DFT results

Task: estimate the r2SCAN+rVV10 result for TlBi3Te2I6 in Pc.
Answer: bulk modulus 16 GPa

Task: estimate the r²SCAN result for Mg6GeN2Se in Fm-3m.
Answer: bulk modulus 90 GPa